Within GGA-PBEsol, a cadmium-on-yttrium substitution in wakefieldite (yttrium orthovanadate) (16.7% Cd) is found to have a unit-cell edge length a of 7.110 Å, a lattice constant c of 6.266 Å, an average bond length at the dopant site (8 nearest neighbors) of 2.422 Å and a relative change in volume per atom of 0.395 %.